First-principles data

When Zr6AgAu (space group I4/mmm) is calculated with DFT (r2SCAN), the states at the Fermi level per eV per atom of its element (Zr 4d) is 0.68, the states at the Fermi level per eV per atom of its element (Ag 4d) is 0.032 and the states at the Fermi level per eV per atom of its element (Au 5d) is 0.046.

When MoPd$_4$Au (space group Pmmm) is calculated with DFT (r2SCAN), the plasma frequency is 4.92 eV, the rms Fermi velocity is 4.97 ×10⁵ m/s, the resistivity times mean free path is 10.9 ×10⁻¹⁶ Ω m², the lowest plasma frequency is 3.80 eV, the highest plasma frequency is 6.18 eV and the resistivity times mean free path along best axis is 7.28 ×10⁻¹⁶ Ω m².

We ran DFT (r2SCAN) on Ba$_5$Sb (space group C2/m) and found that its magnetisation is 0.010 T and its spin polarisation at Fermi level is -5 %.

When Fe$_2$CoZnN (space group P4/mmm) is calculated with DFT (r2SCAN) (remark: metallic, and in good metals electrons carry most of the heat), the bulk over shear modulus is 2.22, the longitudinal sound speed is 6.37 km/s, the transverse sound speed is 3.38 km/s, the mean sound speed is 3.78 km/s, the Debye temperature is 510 K and the minimum lattice thermal conductivity is 1.5 W/(m K).

We ran hybrid DFT (HSE06) on spinel MnCr$_2$S$_4$ and found that its theoretical band gap is 2.20 eV.

When Ca2Ir3O8 (space group C2/m) is calculated with hybrid DFT (HSE06), the sizes of the largest moments within atomic spheres (Ir) is 0.47 μB and the sizes of the largest moments within atomic spheres (O) is 0.20 μB.

We ran DFT (r2SCAN) on ZnSnP$_2$O$_7$ (space group P-1) and found that its gap slope with pressure is -54.0 meV/GPa, its theoretical gap slope with log volume is 1.06 eV, its theoretical least direct gap slope with log volume is 0.29 eV and its hydrostatic bulk modulus is 19.7 GPa.

When Sc$_2$ZrSe$_4$ (space group C2/m) is calculated with DFT (r2SCAN), the bulk modulus is 67 GPa.

We ran DFT (r2SCAN) on AgCrSnSe$_3$ (space group Cmcm) and found that its elastic constant (C11) is 86.1 GPa, its elastic constant (C12) is 24.5 GPa, its elastic constant (C13) is 27.6 GPa, its elastic constant (C22) is 42.8 GPa, its elastic constant (C23) is 51.9 GPa and its elastic constant (C33) is 137 GPa.

When MgPd$_2$In$_3$ (space group Cmcm) is calculated with DFT (r2SCAN), the field gradient Vzz (Mg) is -1.65 ×10²¹ V/m², the field gradient's asymmetry (Mg) is 0.78, the quadrupole coupling size (Mg) is 7.92 MHz, the highest NQR line (Mg) is 2.17 MHz, the field gradient Vzz (Pd) is 1.43 ×10²¹ V/m² and the field gradient's asymmetry (Pd) is 0.69.

When SrV$_2$O$_4$ (space group Pmmn) is calculated with r2SCAN+U shifted to the HSE06 gap, the refractive index at 589 nm (along a) is 2.39, the refractive index at 589 nm (along b) is 1.98 and the refractive index at 589 nm (along c) is 2.09.

We ran r2SCAN+rVV10 on Ra$_2$Cu$_2$ThSe$_5$ (space group C2/m) and found that its theoretical band gap is 0.91 eV.